[r2SCAN] amorphous In-Ga-Zn oxide (In:Ga:Zn = 2:3:1), In atom (bonded to 6 O; to 5 O without the defect; 3.56 Å from the defect) at an O vacancy with one H 2.1 Å away (charge -1; as H on metal; the missing O was bonded to 1 In and 2 Ga; the metals nearest to the vacant site are Ga at 1.6 Å, Ga at 1.6 Å, In at 2.3 Å, Ga at 3.5 Å and Ga at 3.8 Å) (remark: such values missed their lab check, which had only other elements; a learned potential made the glass; metals trap two of the electrons, and in HSE06 such forms are almost never as stable as charge +1): quadrupole coupling C_Q of ¹¹⁵In = -325 MHz, field-gradient asymmetry η = 0.30
[HSE06 on r²SCAN geometries] amorphous In-Zn oxide (In:Zn = 5:1), In atom (bonded to 5 O; 3.07 Å from the defect) at interstitial H (charge -1; as a hydroxyl; nearest metals Zn at 2.5 Å, Zn at 2.7 Å, In at 2.8 Å, In at 2.8 Å and In at 2.9 Å) (remark: such values missed their lab check, which had only other elements; a learned potential made the glass; it may ionize in a larger cell; metals trap two of the electrons, and in HSE06 such forms are almost never as stable as charge +1): quadrupole coupling C_Q of ¹¹⁵In = 219 MHz
[LAK on r²SCAN geometries] amorphous indium-gallium oxide (1:1 In:Ga), In atom (bonded to 5 O and 1 H; to 6 O without the defect; 2.01 Å from the defect) at an O vacancy holding one H (charge -1; as H on metal; the missing O was bonded to 3 In and 1 Ga; nearest metals Ga at 1.7 Å, In at 2.0 Å, In at 2.4 Å, In at 2.7 Å and In at 2.9 Å) (remark: such values missed their lab check, which had only other elements; a learned potential made the glass; the structure isn't a minimum in HSE06; it may ionize in a larger cell; metals trap two of the electrons, and in HSE06 such forms are almost never as stable as charge +1): quadrupole coupling C_Q of ¹¹⁵In = 115 MHz
[LAK on r²SCAN geometries] amorphous In-Zn oxide (In:Zn = 2:1), In atom (bonded to 6 O at 2.09 to 2.55 Å), defect-free, quenched sample 7 (remark: such values missed their lab check, which had only other elements; a learned potential made the glass; the sign means little, as η is near 1): quadrupole coupling C_Q of ¹¹⁵In = -161 MHz
[LAK on r²SCAN geometries] amorphous oxide with a metal composition of In:Ga:Zn = 2:1:3, In atom (bonded to 5 O; to 4 O without the defect; 3.63 Å from the defect) at interstitial H (charge -1; as H on metal; nearest metals Zn at 1.7 Å, Zn at 1.7 Å, Zn at 2.5 Å, Zn at 2.7 Å and In at 3.0 Å) (remark: such values missed their lab check, which had only other elements; a learned potential made the glass; usually not the lowest form at this charge; includes a lasting rearrangement of the glass): quadrupole coupling C_Q of ¹¹⁵In = -253 MHz
[r2SCAN] amorphous indium-gallium oxide (1:2 In:Ga), In atom (with a share of the trapped electrons; neighbours O at 2.09, 2.17, 2.17, 2.23 and 2.35 Å; nearest metal Ga at 2.73 Å; 4.86 Å from the defect) at interstitial H (charge -1; as a hydroxyl; nearest metals Ga at 2.4 Å, Ga at 2.5 Å, Ga at 2.5 Å, In at 2.9 Å and Ga at 3.2 Å) (remark: such values missed their lab check, which had only other elements; a learned potential made the glass; metals trap two of the electrons, and in HSE06 such forms are almost never as stable as charge +1): quadrupole coupling C_Q of ¹¹⁵In = -99 MHz, field-gradient asymmetry η = 0.35
[r2SCAN] amorphous oxide with a metal composition of In:Ga:Zn = 4:1:1, In atom (neighbours O at 2.10, 2.12, 2.15 and 2.23 Å; H at 1.84 Å; nearest metal In at 3.17 Å; 1.84 Å from the defect) at an O vacancy holding two H (charge 0; as two H on metals; the missing O was bonded to 3 In and 1 Zn; nearest metals In at 2.2 Å, Zn at 2.2 Å, In at 2.3 Å, In at 2.5 Å and Ga at 3.2 Å) (remark: such values missed their lab check, which had only other elements; a learned potential made the glass): quadrupole coupling C_Q of ¹¹⁵In = 306 MHz, field-gradient asymmetry η = 0.72
[r²SCAN with semicore states] amorphous In-Ga oxide (In:Ga = 3:1), In atom (bonded to 6 O at 2.07 to 2.37 Å), defect-free, quenched sample 7 (remark: such values missed their lab check, which had only other elements; a learned potential made the glass): quadrupole coupling C_Q of ¹¹⁵In = -218 MHz
[HSE06 on r²SCAN geometries] amorphous In-Ga-Zn oxide (In:Ga:Zn = 3:2:1), In atom (bonded to 5 O; 3.83 Å from the defect) at an O vacancy holding two H (charge 0; as two H on metals; the missing O was bonded to 3 In and 1 Ga; nearest metals In at 2.1 Å, Ga at 2.2 Å, In at 2.4 Å, In at 2.4 Å and Ga at 3.7 Å) (remark: such values missed their lab check, which had only other elements; a learned potential made the glass): quadrupole coupling C_Q of ¹¹⁵In = 86 MHz
[LAK on r²SCAN geometries] amorphous indium-zinc oxide (1:2 In:Zn), In atom (bonded to 5 O; to 6 O without the defect; 2.62 Å from the defect) at an O vacancy with two H 4.1 and 4.2 Å away (charge 0; as two H on metals; the missing O was bonded to 4 In; the metals nearest to the vacant site are In at 2.3 Å, In at 2.6 Å, In at 2.6 Å, In at 2.8 Å and Zn at 3.0 Å) (remark: such values missed their lab check, which had only other elements; a learned potential made the glass): quadrupole coupling C_Q of ¹¹⁵In = 351 MHz
[r2SCAN] amorphous oxide with a metal composition of In:Ga:Zn = 1:2:1, In atom (bonded to 5 O; 3.64 Å from the defect) at an O vacancy (charge +2; the missing O was bonded to 2 In and 1 Ga; nearest metals Ga at 2.4 Å, In at 2.4 Å, In at 2.4 Å, Zn at 3.0 Å and In at 3.6 Å) (remark: such values missed their lab check, which had only other elements; a learned potential made the glass): quadrupole coupling C_Q of ¹¹⁵In = -183 MHz, field-gradient asymmetry η = 0.24
[HSE06 on r²SCAN geometries] low-density a-InGaZnO4 model with ρ = 4.75 g·cm⁻³, In atom (bonded to 5 O and 1 H; to 5 O without the defect; 2.25 Å from the defect) at an O vacancy with one H 4.1 Å away (charge +1; as H on metal; the missing O was bonded to 2 Ga and 1 Zn; the metals nearest to the vacant site are Zn at 2.0 Å, Ga at 2.5 Å, Ga at 3.3 Å, In at 3.6 Å and In at 3.7 Å) (remark: such values missed their lab check, which had only other elements; a learned potential made the glass; includes a lasting rearrangement of the glass): quadrupole coupling C_Q of ¹¹⁵In = 154 MHz
[LAK on r²SCAN geometries] amorphous oxide with a metal composition of In:Ga:Zn = 5:1:6, In atom (bonded to 6 O at 2.13 to 2.36 Å), pristine, quenched model 7 (remark: such values missed their lab check, which had only other elements; a learned potential made the glass): quadrupole coupling C_Q of ¹¹⁵In = 218 MHz
[r²SCAN with semicore states] amorphous oxide with a metal composition of In:Ga:Zn = 3:1:1, In atom (bonded to 5 O at 2.02 to 2.26 Å), pristine, quenched model 5 (remark: such values missed their lab check, which had only other elements; a learned potential made the glass): quadrupole coupling C_Q of ¹¹⁵In = -249 MHz
[r2SCAN] amorphous In-Ga-Zn oxide (In:Ga:Zn = 10:1:1), In atom (bonded to 5 O; 2.57 Å from the defect) at interstitial H (charge +1; as a hydroxyl; nearest metals In at 2.5 Å, In at 2.6 Å, In at 2.6 Å, In at 2.8 Å and In at 3.1 Å) (remark: such values missed their lab check, which had only other elements; a learned potential made the glass; includes a lasting rearrangement of the glass): quadrupole coupling C_Q of ¹¹⁵In = 346 MHz, field-gradient asymmetry η = 0.52
[LAK on r²SCAN geometries] amorphous indium-gallium oxide (1:5 In:Ga), In atom (bonded to 6 O at 2.11 to 2.35 Å), pristine, quenched model 8 (remark: such values missed their lab check, which had only other elements; a learned potential made the glass): quadrupole coupling C_Q of ¹¹⁵In = 172 MHz
[HSE06 on r²SCAN geometries] amorphous In-Ga oxide (In:Ga = 2:1), In atom (bonded to 6 O and 1 H; to 6 O without the defect; 2.13 Å from the defect) at interstitial H (charge -1; as H on metal; nearest metals In at 1.8 Å, In at 2.0 Å, In at 2.1 Å, Ga at 3.2 Å and In at 3.5 Å) (remark: such values missed their lab check, which had only other elements; a learned potential made the glass; usually not the lowest form at this charge): quadrupole coupling C_Q of ¹¹⁵In = -235 MHz
[LAK on r²SCAN geometries] amorphous indium-zinc oxide (1:3 In:Zn), In atom (bonded to 5 O at 2.06 to 2.19 Å), pristine, quenched model 7 (remark: such values missed their lab check, which had only other elements; a learned potential made the glass): quadrupole coupling C_Q of ¹¹⁵In = 177 MHz
[r2SCAN] amorphous oxide with a metal composition of In:Ga:Zn = 2:1:1, In atom (bonded to 5 O; 2.64 Å from the defect) at an O vacancy with one H 3.7 Å away (charge -1; as H on metal; the missing O was bonded to 1 In, 1 Ga and 1 Zn; the metals nearest to the vacant site are In at 2.2 Å, In at 2.6 Å, Ga at 3.3 Å, Zn at 3.6 Å and Ga at 3.8 Å) (remark: such values missed their lab check, which had only other elements; a learned potential made the glass; it may ionize in a larger cell; metals trap two of the electrons, and in HSE06 such forms are almost never as stable as charge +1; includes a lasting rearrangement of the glass): quadrupole coupling C_Q of ¹¹⁵In = -245 MHz, field-gradient asymmetry η = 0.56
[r2SCAN] amorphous In2O3, In atom (bonded to 6 O; 3.92 Å from the defect) at interstitial H (charge -1; as a hydroxyl; nearest metals In at 2.6 Å, In at 2.7 Å, In at 2.7 Å, In at 2.7 Å and In at 2.9 Å) (remark: such values missed their lab check, which had only other elements; a learned potential made the glass; it may ionize in a larger cell; metals trap two of the electrons, and in HSE06 such forms are almost never as stable as charge +1; the sign means little, as η is near 1): quadrupole coupling C_Q of ¹¹⁵In = 157 MHz, field-gradient asymmetry η = 0.98
[HSE06 on r²SCAN geometries] amorphous oxide with a metal composition of In:Ga:Zn = 5:1:3, In atom (bonded to 5 O; to 6 O without the defect; 2.39 Å from the defect) at an O vacancy holding one H (charge -1; as H on metal; the missing O was bonded to 2 In and 2 Zn; nearest metals Zn at 1.7 Å, Zn at 2.0 Å, In at 2.3 Å, In at 2.4 Å and Ga at 3.5 Å) (remark: such values missed their lab check, which had only other elements; a learned potential made the glass; it may ionize in a larger cell; metals trap two of the electrons, and in HSE06 such forms are almost never as stable as charge +1; the sign means little, as η is near 1): quadrupole coupling C_Q of ¹¹⁵In = -180 MHz
[r2SCAN] amorphous In-Ga-Zn oxide (In:Ga:Zn = 1:4:1), In atom (bonded to 6 O; 3.26 Å from the defect) at interstitial H (charge -1; as H on metal; nearest metals Zn at 1.7 Å, Zn at 1.7 Å, Ga at 2.6 Å, Ga at 3.1 Å and In at 3.3 Å) (remark: such values missed their lab check, which had only other elements; a learned potential made the glass; usually not the lowest form at this charge): quadrupole coupling C_Q of ¹¹⁵In = -136 MHz, field-gradient asymmetry η = 0.22
[r2SCAN] amorphous indium-zinc oxide (1:1 In:Zn), In atom (bonded to 5 O; to 6 O without the defect; 3.83 Å from the defect) at an O vacancy with one H 2.3 Å away (charge -1; as H on metal; the missing O was bonded to 1 In and 3 Zn; the metals nearest to the vacant site are In at 1.5 Å, Zn at 1.7 Å, Zn at 1.9 Å, Zn at 2.4 Å and Zn at 3.4 Å) (remark: such values missed their lab check, which had only other elements; a learned potential made the glass; it may ionize in a larger cell; metals trap two of the electrons, and in HSE06 such forms are almost never as stable as charge +1): quadrupole coupling C_Q of ¹¹⁵In = 167 MHz, field-gradient asymmetry η = 0.83
[LAK on r²SCAN geometries] amorphous oxide with a metal composition of In:Ga:Zn = 2:1:2, In atom (bonded to 6 O; to 5 O without the defect; 2.73 Å from the defect) at an O vacancy holding one H (charge +1; as H on metal; the missing O was bonded to 2 In and 1 Zn; nearest metals In at 2.1 Å, Zn at 2.5 Å, Zn at 2.6 Å, In at 2.7 Å and Zn at 3.2 Å) (remark: such values missed their lab check, which had only other elements; a learned potential made the glass): quadrupole coupling C_Q of ¹¹⁵In = 297 MHz